Computed values

Crystal; Space group; Case; Theory; Remark; Frequency of resonant phonon scattering [THz]
4H-SiC; P63mc; Ca on Si's site, 4H polytype, quasi-cubic (k) Si site, charge -2; HSE06 (partly with r2SCAN force constants) + T-matrix; "not checked against measurements; the defect's scattering is probably a little low; a weak resonance can come from the cell's size; from a small supercell, whose images affect the defect strongly"; 4.9